Computed values

Crystal	Symmetry	Case	Method	Remark	Result
KAuP2	Cm	-	AM05	-	calculated electronic band gap 0.2 eV
AlB3N3As	#160	-	MACE-MPA-0 (machine-learned potential)	-	volume per atom 9 Å³/atom
TaSi2	Fddd	+2.25% shear strain between [100] and [001]	DFT (PBEsol)	-	electronic DOS in a window of about ±0.2 eV centered on the Fermi energy 0.306 states/eV per atom; strain energy 3.130 meV atom⁻¹; shear stress σs 3.091 GPa
TaGaSeCl4	#5	-	DFT (r2SCAN)	doubtful: it includes the strain energy of another functional's geometry	formation energy from the elements -1.2 eV/atom